First-principles data

WCu5 (space group #65); PBEsol; DOS near E_F (about ±0.2 eV): 0.683 states/eV per atom; G_VRH: 57.29 GPa; E_VRH: 156.4 GPa; Poisson's ratio from the Hill-averaged bulk and shear moduli: 0.365; polycrystalline P-wave velocity: 4.859 km s⁻¹; polycrystalline transverse sound velocity: 2.241 km s⁻¹
Ba3Y (space group #65); r2SCAN; volume per atom: 52.7 A^3/atom
SnO2 (space group Pbca), +1.5% biaxial strain in the (001) plane; r2SCAN; lowest optical-branch frequency at the BZ center (negative for an imaginary mode): 46.72 cm-1
SnSi2 (space group C2/m); HLE17; theoretical minimum direct band gap: 1.016 eV